Computed values

DFT (r2SCAN) gives a dilute Ru solute in Ta2Nb3C4 (C2/m) a ruthenium heat of solution of 1.39 eV, an E_sol(Ru) at the solubility limit of 1.63 eV and a relaxation volume of the Ru solute of -1.9 Å³.
DFT (r2SCAN) predicts that Ru at infinite dilution in Fe3Ir2 (C2/m, no. 12) has a ruthenium heat of solution of 0.20 eV, an E_sol(Ru) at the solubility limit of 0.20 eV and a relaxation volume of the Ru solute of 2.0 Å³.
DFT (r2SCAN) predicts that Ru at infinite dilution in C2HfZr (P4/mmm, no. 123) has a ruthenium heat of solution of 2.21 eV, an E_sol(Ru) at the solubility limit of 2.21 eV and a relaxation volume of the Ru solute of -6.8 Å³.
DFT (r2SCAN) predicts that Ru at infinite dilution in B3Co10Ge (Fm-3m, no. 225) has a ruthenium heat of solution of 0.10 eV, an E_sol(Ru) at the solubility limit of 0.60 eV and a relaxation volume of the Ru solute of 4.8 Å³.
DFT (r2SCAN) gives Ru at infinite dilution in NbRe (Cmmm, no. 65) a ruthenium heat of solution of 0.33 eV, an E_sol(Ru) at the solubility limit of 1.11 eV and a relaxation volume of the Ru solute of -0.8 Å³.
DFT (r2SCAN) gives a dilute Ru solute in Ti3B4 (Immm) a ruthenium heat of solution of -0.06 eV, an E_sol(Ru) at the solubility limit of 1.36 eV and a relaxation volume of the Ru solute of -4.1 Å³.
DFT (r2SCAN) predicts that Ru at infinite dilution in Hf5N8Sc3 (R-3m, no. 166) has a ruthenium heat of solution of 2.28 eV, an E_sol(Ru) at the solubility limit of 2.28 eV and a relaxation volume of the Ru solute of -3.7 Å³.
DFT (r2SCAN) predicts that Ru at infinite dilution in β-tungsten monoboride (Cmcm, no. 63) has a ruthenium heat of solution of 0.20 eV, an E_sol(Ru) at the solubility limit of 0.54 eV and a relaxation volume of the Ru solute of -0.9 Å³.
DFT (r2SCAN) gives a dilute Ru solute in GaTi3N2 (P63/mmc) a ruthenium heat of solution of 0.09 eV, an E_sol(Ru) at the solubility limit of 1.18 eV and a relaxation volume of the Ru solute of -1.2 Å³.
DFT (r2SCAN) predicts that Ru at infinite dilution in epsilon-Ag3Sn has a ruthenium heat of solution of 0.86 eV, an E_sol(Ru) at the solubility limit of 1.42 eV, a relaxation volume of the Ru solute of -5.2 Å³ and a Ru–vacancy binding energy of 0.21 eV.